Calculated properties

Calculations on the reaction Ru(tmm)(CO)3 → C7H5O3Ru* + H* (by C-H scission; Ru(tmm)(CO)3 = tricarbonyl(trimethylenemethane)ruthenium) at a full inhibitor layer of acetone (bound by acetone → C3H5O* + ½ H2; 4.4 per nm²) on bare Ru(0001) slab (supercell area 1.57 nm², p_gas = 10 Pa) with transition-state theory on rev-vdW-DF2//r2SCAN+rVV10 (remark: not checked against measurements; an unconfirmed saddle; assumes that the H is carried off; no path to this product was searched; the inhibitors move aside, over an unknown barrier; with estimated vibrations) yield a log10 of the net rate per site in s⁻¹, ignoring competing reactions (150 °C) of -10.6, a log10 of the net rate per site in s⁻¹, ignoring competing reactions (250 °C) of -8.9 and a log10 of the net rate per site in s⁻¹, ignoring competing reactions (350 °C) of -7.6.